Simulation summary

The (110) face of B1 zinc monoxide (7.5 Å thick film) was studied in DFT-PBEsol, where its surface energy equals 1.7 J m⁻².
In the lab, GaAs (F-43m) shows a = 5.65 Å (unstrained) and a density of 5.34 g/cm³ (single crystal). Within DFT-PBE, zinc-blende GaAs (F-43m) is found to have a length of lattice vector a of 5.749 Å, a ρ of 5.057 g/cm3, an average distance from each atom to its closest neighbor of 2.489 Å and an average distance d_avg from As to the 4 nearest atoms of 2.489 Å.
Within DFT-PBE, the (112̄0) face of ordered Sc₀.₅Ga₀.₅N (P3m1) (5.1 Å thick film) is found to have a computed smallest valence-to-conduction band gap at the same k-point of 1.552 eV.
Within HSE06@PBE, In₂GaAl₂As₅ (Cm) is found to have a computed smallest valence-to-conduction band gap at the same k-point of 1.299 eV.
The (112̄0) face of ordered Ge₀.₂₅Si₀.₇₅ (P3m1) (film thickness: 3.9 Å, termination: H) was studied in DFT-PBE, where its surface energy referenced to the bulk and molecular H₂ equals 0.171 J m⁻².
Within DFT-PBEsol, the (100) surface of PtNiAl2 (Pmn21) (6.2 Å film) is found to have a computed band gap of 0.0 eV.
When HfO2 (phase not stated) is measured, the electron affinity is 2.7 eV. The (100) surface of HfO2 (Pca21) (10.5 Å film) was studied in revPBE, where its EA equals 2.6 eV.
The (110) face of Ti₂CN (P4/mmm) (10.6 Å thick film) was studied in DFT-PBE, where its computed band gap equals 0.0 eV.
Within DFT-PBE, the (101) face of IrCoSi₄ (P4/mmm) (12.8 Å thick film) is found to have a surface energy of 1.1 J m⁻².
Within DFT-PBEsol, the (110) face of rock-salt thallium monobromide (4.6 Å thick film) is found to have an EA of 2.3 eV.
Within DFT-PBE, a (10-10) film of GaN (about 8 Å thick, with Al for the outermost Ga) is found to have an ionization energy of 5.4 eV.
The (112̄0) face of silicon dicarbide (P3̄m1) (5.8 Å thick film) was studied in DFT-PBEsol, where its surface energy equals 1.5 J m⁻².
Within DFT-PBE, the (001) face of ZrVP (Pnma) (11.7 Å thick film) is found to have a work function of 3.9 eV.
An Ir substitutional in cobalt metal (Fm3̄m) (1 of 27 replaced) was studied in DFT-PBEsol, where its energy of substitution equals 0.3 eV.
Within DFT-PBEsol, the (010) face of PtNiGeSi (Pmc2₁) (17.9 Å thick film) is found to have a density of states at the Fermi energy of 0.467 states/eV per atom.
The (010) face of FeCo₂Pt (C2/m) (7.7 Å thick film) was studied in DFT (r2SCAN), where its net magnetization equals 1.8 μ_B/atom.